crystal; space group; case; functional; result
3R-MoSe₂; -; -; PBEsol+DMFT; "largest screened d-shell local moment in the paramagnetic phase 0.048 μB; max. instantaneous d moment 1.755 μB"
hexagonal Mn₃Sn; P6₃/mmc; -; PBEsol+DMFT; "largest screened d-shell local moment in the paramagnetic phase 3.470 μB; max. instantaneous d moment 3.632 μB"
Ti₂InAlC; P4/mmm; -; PBEsol+DMFT; "largest screened d-shell local moment in the paramagnetic phase 0.183 μB; max. instantaneous d moment 1.614 μB; quasiparticle mass enhancement 1.207"
CoSn₂I₆; C2/m; at the lattice parameters of CoPb₂I₆; PBEsol+DMFT; "largest screened d-shell local moment in the paramagnetic phase 2.957 μB; max. instantaneous d moment 2.966 μB"